Calculated properties

We ran r2SCAN on Sr<sub>3</sub>Mg<sub>7</sub>Ag<sub>2</sub> (R-3m) and found that its unscreened plasma energy of free electrons is 4.22 eV, its least unscreened plasma energy over polarisations is 3.86 eV, its lowest plasmon is 9.25 eV, its plasmonic quality −ε1/ε2 at 633 nm is 1.9, its sunlight absorbed by an opaque piece is 22 % and its daylight through a 10 nm film is 46 %.